NiAl3 (space group Pmmm), -0.8% biaxial strain in the (001) plane; EAM (force field) (remark: without LO-TO splitting); highest-frequency Γ mode without LO–TO splitting: 364 1/cm
orthorhombic Na3ClI2 (space group Imm2); PBEsol (remark: without LO-TO splitting); highest-frequency Γ mode without LO–TO splitting: 197 1/cm
tetragonal HfFeCoSi (space group P4_222); PET-OMat-S (machine-learned potential) (remark: without LO-TO splitting); highest-frequency Γ mode without LO–TO splitting: 322 1/cm
In7GaAs5Sb3 (space group R3m); PET-MAD-S 1.6 (machine-learned potential) (remark: without LO-TO splitting); highest-frequency Γ mode without LO–TO splitting: 244 1/cm